RbPaS<sub>3</sub> (Pm-3m); r2SCAN+rVV10; Debye mean of the sound speeds: 2.88 km/s; highest sound speed in any direction: 5.81 km/s; lowest sound speed in any direction: 2.08 km/s; acoustic impedance of a polycrystal: 23.4 MRayl; least lattice thermal conductivity at 300 K by Cahill's model: 0.57 W/(m K)
K<sub>3</sub>AgAu<sub>2</sub>Bi<sub>2</sub> (C2/m); r2SCAN+rVV10; Debye mean of the sound speeds: 1.42 km/s; highest sound speed in any direction: 2.66 km/s; lowest sound speed in any direction: 0.95 km/s; acoustic impedance of a polycrystal: 16.7 MRayl; least lattice thermal conductivity at 300 K by Cahill's model: 0.28 W/(m K)
HfNiBe (Pnma); r2SCAN (remark: metallic, and in good metals electrons carry most of the heat); Debye mean of the sound speeds: 2.92 km/s; highest sound speed in any direction: 5.38 km/s; lowest sound speed in any direction: 1.89 km/s; acoustic impedance of a polycrystal: 50.8 MRayl; least lattice thermal conductivity at 300 K by Cahill's model: 0.91 W/(m K)
Tl<sub>4</sub>Hg<sub>3</sub>O<sub>4</sub> (P2/m); r2SCAN; Debye mean of the sound speeds: 1.06 km/s; highest sound speed in any direction: 3.17 km/s; lowest sound speed in any direction: 0.71 km/s; acoustic impedance of a polycrystal: 18.0 MRayl; least lattice thermal conductivity at 300 K by Cahill's model: 0.26 W/(m K)
Ce<sub>3</sub>Np<sub>2</sub>O<sub>10</sub> (R-3m); r2SCAN; Debye mean of the sound speeds: 3.19 km/s; highest sound speed in any direction: 6.55 km/s; lowest sound speed in any direction: 2.37 km/s; acoustic impedance of a polycrystal: 51.1 MRayl; least lattice thermal conductivity at 300 K by Cahill's model: 1.00 W/(m K)
Li4YbAs2 (R-3m); PBEsol (remark: metallic, and in good metals electrons carry most of the heat); Debye mean of the sound speeds: 3.03 km/s; highest sound speed in any direction: 4.71 km/s; lowest sound speed in any direction: 2.41 km/s; acoustic impedance of a polycrystal: 21.3 MRayl; least lattice thermal conductivity at 300 K by Cahill's model: 0.77 W/(m K)
TiP<sub>2</sub> (titanium diphosphide) (Pnma); r2SCAN (remark: metallic, and in good metals electrons carry most of the heat); Debye mean of the sound speeds: 5.22 km/s; highest sound speed in any direction: 8.60 km/s; lowest sound speed in any direction: 3.82 km/s; acoustic impedance of a polycrystal: 33.6 MRayl; least lattice thermal conductivity at 300 K by Cahill's model: 1.28 W/(m K)
K<sub>2</sub>CaSnTe<sub>4</sub> (I-42m); r2SCAN+rVV10; Debye mean of the sound speeds: 1.49 km/s; highest sound speed in any direction: 3.47 km/s; lowest sound speed in any direction: 1.06 km/s; acoustic impedance of a polycrystal: 11.7 MRayl; least lattice thermal conductivity at 300 K by Cahill's model: 0.27 W/(m K)
CsPaS<sub>3</sub> (Pm-3m); r2SCAN+rVV10; Debye mean of the sound speeds: 2.88 km/s; highest sound speed in any direction: 5.53 km/s; lowest sound speed in any direction: 2.14 km/s; acoustic impedance of a polycrystal: 25.0 MRayl; least lattice thermal conductivity at 300 K by Cahill's model: 0.56 W/(m K)
monoclinic yttrium(III) oxide (C2/m); r2SCAN; Debye mean of the sound speeds: 3.95 km/s; highest sound speed in any direction: 7.51 km/s; lowest sound speed in any direction: 2.67 km/s; acoustic impedance of a polycrystal: 36.7 MRayl; least lattice thermal conductivity at 300 K by Cahill's model: 1.12 W/(m K)
Ni<sub>5</sub>Al<sub>4</sub>Si<sub>6</sub> (I4/mmm); r2SCAN (remark: metallic, and in good metals electrons carry most of the heat); Debye mean of the sound speeds: 4.31 km/s; highest sound speed in any direction: 7.51 km/s; lowest sound speed in any direction: 3.42 km/s; acoustic impedance of a polycrystal: 33.8 MRayl; least lattice thermal conductivity at 300 K by Cahill's model: 1.19 W/(m K)
stannite CZGeS (I-42m); r2SCAN; Debye mean of the sound speeds: 3.21 km/s; highest sound speed in any direction: 5.87 km/s; lowest sound speed in any direction: 2.26 km/s; acoustic impedance of a polycrystal: 24.2 MRayl; least lattice thermal conductivity at 300 K by Cahill's model: 0.81 W/(m K)